Computed values

Q: What does optB88-vdW//r2SCAN+rVV10 give for the reaction O-[C3H9Si]* + SiH2(NEt2)2 → O-SiH2(NEt2)* + [C3H9Si]NEt2 (SiH2(NEt2)2 = bis(diethylamino)silane) at a full inhibitor layer of (dimethylamino)trimethylsilane (bound by SiMe3(NMe2) + H* → SiC3H9* + C2H7N; 0.7 per nm²) on methylated amorphous SiO2 with 2.8 Si-CH3/nm² and 1.4 OH/nm² (model of SiOCH) (supercell area of 1.45 nm²) (remark: not checked against measurements; an unconfirmed saddle; one patch of a glass that a learned potential made; the slab may have a lower form)?
A: The transition-state energy relative to the separated reactants is 0.82 eV and the activation energy from the adsorbed state is 1.89 eV.